According to DFT-r2SCAN, Cl at the asymmetric 31° grain boundary (-5 -3 4)/(-3 2 1) in θ-CuAl2 (lowest arrangement found, 3.63 solute atoms per nm²) (remark: not checked against measurements; the solute changed the boundary's structure) has an average ΔE_seg per solute relative to the lowest-energy bulk site in CuAl2 (negative values favor segregation) of -2.02 eV.